Calculated properties

Within r2SCAN, Al4NPAs2 (P-4m2) is found to have a formation energy from the elements of -0.67 eV per atom.
Within GAM, CsInCuSe2 (Cmme) (remark: doubtful: it includes the strain energy of another functional's geometry) is found to have a formation energy from the elements of -0.23 eV per atom.
Cu6NAsBi2 (Fm-3m) was studied in MACE-MPA-0 (machine-learned potential), where its formation energy from the elements equals 0.26 eV per atom.
Within revTPSS, Mo4Ru2NiAl9 (P4mm) (remark: doubtful: it includes the strain energy of another functional's geometry) is found to have a formation energy from the elements of -0.20 eV per atom.
PbMgSn2Se4 (Cmmm) was studied in r2SCAN+rVV10 (remark: doubtful: it includes the strain energy of another functional's geometry), where its formation energy from the elements equals -0.72 eV per atom.
Within TM, CaCuOS (P63mc) is found to have a formation energy from the elements of -1.48 eV per atom.
Within RPA@r2SCAN, YGaH6 (Fm-3m) is found to have a formation energy from the elements of 0.04 eV per atom.
Within PBEsol, ScBi3V2O9 (C2/m) is found to have a formation energy from the elements of -1.89 eV per atom.
Within HSE06+D3(BJ), Ti2TaS2Se4 (P3m1) (remark: doubtful: it includes the strain energy of another functional's geometry) is found to have a formation energy from the elements of -1.15 eV per atom.
Within rev-vdW-DF2, SbGaSeTe2 (R3m) is found to have a formation energy from the elements of -0.20 eV per atom.
Within r2SCAN, La2TiAlSe6 (Fm-3m) is found to have a formation energy from the elements of -1.42 eV per atom.
Within r2SCAN, ordered Zn0.5Hg0.5S0.25Te0.75 (P3m1) is found to have a formation energy from the elements of -0.38 eV per atom.
Within LDA, NbSb6O12 (R-3) (remark: doubtful: it includes the strain energy of another functional's geometry) is found to have a formation energy from the elements of -1.63 eV per atom.
Within PBEsol, Co2Sn3 (P63/mmc) is found to have a formation energy from the elements of -0.09 eV per atom.
SrY2Cl8 (P4/mmm) was studied in mBEEF, where its formation energy from the elements equals -2.57 eV per atom.
CaHfO3 (calcium hafnium oxide) (R-3) was studied in HSE06 (remark: doubtful: it includes the strain energy of another functional's geometry), where its formation energy from the elements equals -3.54 eV per atom. Experimentally, CaHfO3 (Pnma) has a formation enthalpy of -433 kcal/mol, or -3.755 eV/atom (298 K).
Within rev-vdW-DF2, Sc3Mn2Ag (P4/mmm) (remark: doubtful: it includes the strain energy of another functional's geometry) is found to have a formation energy from the elements of -0.07 eV per atom.
Within PBEsol, Cu3Sb (copper(I) antimonide) (P63/mmc) is found to have a formation energy from the elements of 0.05 eV per atom. Experiment gives Cu3Sb (phase not stated) a formation enthalpy of -2.5 kcal/mol (298 K).
CuPbOS (P4/nmm) was studied in r2SCAN (remark: doubtful: it includes the strain energy of another functional's geometry), where its formation energy from the elements equals -0.53 eV per atom.
SrIn (P63/mmc) was studied in PBEsol, where its formation energy from the elements equals -0.28 eV per atom.
Ta4Ir5Bi5 (I-4) was studied in HSE06, where its formation energy from the elements equals -0.36 eV per atom.
Ag4Cu5 (I4/mmm) was studied in MACE-MPA-0 (machine-learned potential), where its formation energy from the elements equals 0.04 eV per atom.
YGe2 (P6/mmm) was studied in r2SCAN-L, where its formation energy from the elements equals -0.46 eV per atom.
Within r2SCAN, LaCuAl4Ge2 (R-3m) is found to have a formation energy from the elements of -0.45 eV per atom.